compound	space group	theory	result
NaAgAl2Se4	I-4	hybrid DFT (HSE06)	theoretical minimum direct band gap 2.90 eV; theoretical E_gap with SO coupling 2.79 eV
Cu4MnS4	I-42m	DFT (r2SCAN)	V/N 16.8 Å3/atom
Li2RuO3	C2/m	DFT (r2SCAN)	formation energy -1.71 eV per atom
Si2Se	Cmcm	r2SCANh	formation energy -0.22 eV per atom